Calculated properties

Within vdW-DF3-opt2, the (100) surface of NbPd4 (I4/m) (6.2 Å film) is found to have a work function of 4.8 eV.